Computed values

Calculations on a C atom (bonded to 3 H and C; 1.4 Å above the adsorbate-free surface's top heavy atom; one of 2 alike) of intact adsorbed InEt3 on α-cristobalite SiO2(101) surface with 4.9 single silanol groups per nm² (coverage 0.61 per nm²) with r²SCAN on r²SCAN+rVV10 geometries yield a ground-state Bader charge of C of 0.01 e, a Bader charge on C in the core-hole state, including the charge of the hole of -1.12 e, an adsorbate Bader electron gain in the core-hole state (overstates charge transfer) of 0.04 and an initial-state C 1s CLS range over like atoms (max − min) of 0.20 eV.
Calculations on a C atom (in C6H18N3Ti; bonded to 3 H and N; C-N 1.44 Å) of the adsorbed product of the step Ti(NMe2)4 → Ti(NMe2)3* + NMe2* on bare Ru(0001) (coverage 0.99 per nm²) with r²SCAN on r²SCAN+rVV10 geometries (remark: the product may have lower forms) yield a ground-state Bader charge of C of 0.39 e.